Simulation summary

* C14H14N2 (#2): HSE06 calculated E_g^dir 3.75 eV, calculated band gap with SOC 3.73 eV
* PaHTeS (R3m): HSE06 calculated E_g^dir 2.05 eV, calculated band gap with SOC 1.33 eV, calculated min. direct gap (incl. SOC) 1.68 eV
* ClO5Rb6Sb (#216): HSE06 calculated E_g^dir 2.48 eV, calculated band gap with SOC 2.43 eV, calculated min. direct gap (incl. SOC) 2.47 eV
* Ga4Cr2O9 (P-3c1): HSE06 calculated E_g^dir 5.05 eV
* manganese thiocyanate (#12): HSE06 calculated E_g^dir 3.91 eV
* C13H21BrN2O (#2): HSE06 calculated E_g^dir 4.67 eV, calculated band gap with SOC 4.56 eV
* Cd2TeSe (R3m): HSE06 calculated E_g^dir 1.06 eV, calculated band gap with SOC 0.77 eV, calculated min. direct gap (incl. SOC) 0.77 eV
* HSSm (#187): HSE06 (remark: 4f levels left out) calculated E_g^dir 3.06 eV
* Cu2Gd2O2SeTe (#99): HSE06 calculated E_g^dir 1.99 eV, calculated band gap with SOC 1.84 eV
* RaSe5Sr4 (#12): HSE06 calculated E_g^dir 3.45 eV, calculated band gap with SOC 2.86 eV, calculated min. direct gap (incl. SOC) 3.29 eV
* La2MgMnO8Sr2 (#25): r2SCAN+U calculated E_g^dir 2.62 eV
* HInK2O11Si4 (#11): HSE06 calculated E_g^dir 6.05 eV, calculated band gap with SOC 6.00 eV
* AuCs2I4 (#123): r2SCAN+rVV10 calculated E_g^dir 0.45 eV, calculated band gap with SOC 0.31 eV
* Mg2NiF6 (P42/mnm): HSE06 calculated E_g^dir 6.64 eV
* Cl5Cs2SeTa (#107): HSE06 calculated E_g^dir 2.95 eV, calculated band gap with SOC 2.77 eV, calculated min. direct gap (incl. SOC) 2.82 eV
* CaF4Pd (#14): HSE06 calculated E_g^dir 3.92 eV